DFT results

Calculations on AgCoF4 [P2/m, No. 10] with HISS yield a calculated energy gap between occupied and unoccupied states of 2.599 eV and a highest spin magnetic moment among all atomic sites of 3.299 Bohr magnetons.
Calculations on a Cd_Zn^0 center (site 6 of 7) in ordered Cd0.125Zn0.875S0.75Se0.25 [P3m1, No. 156] (48-atom cell, from the pure elements) with r²SCAN yield an energy of formation of 0.53 eV.
With BEEF-vdW, we obtain for a neutral Sr vacancy (site 1 of 2) in Sr4MoAlO8 [Cmmm] (28-atom cell) (remark: doubtful: differences from other cells or methods may come from unequal k-meshes, smearings or other settings) a highest spin magnetic moment among all atomic sites of 0.000 Bohr magnetons.
Calculations on an Al_Co center in CoPdCuSn [P3m1, No. 156] (1 in 9) with r²SCAN yield a lattice parameter a of 3.924 angstrom, a length of lattice vector c of 4.888 angstrom, a doped-site bond distance d_avg, averaged over the 8 nearest neighbours of 2.606 angstrom and a ΔV/V (per-atom volumes) of 0.973 %.